Computed values

amorphous SiO$_2$ surface with 4.1 OH groups per nm², band of the bend of OH bonded to Si (mixed with the Si-O stretch of OH bonded to Si; motion of the slab's own bonds; the 3rd highest in wavenumber of 3 such; one mode per cell) at the reacting site before the step O-H* + Si(nPr)(OMe)3 → O-Si(nPr)(OMe)2* + MeOH, in-plane cell area of 1.5 nm² | rev-vdW-DF2 (remark: such values missed their lab check in r2SCAN+rVV10; one small patch, and a learned potential made the glass; less sure, as it couples to atoms that were held) | harmonic wavenumber 817 cm-1
(2×1)-reconstructed Si(100) surface with each dimer capped by one NH$_2$ and one H and all NH$_2$ on the same side of the row, band of the bend of NH bonded to Hf and Si (mixed with the wag of NH2 bonded to Si; the lower in wavenumber of 2 such; one mode per cell) at the reacting site after the step N-H* + HfCl4 → N-HfCl3* + HCl, in-plane cell area of 1.2 nm² | r2SCAN+rVV10 (remark: the product may have lower forms) | harmonic wavenumber 447 cm-1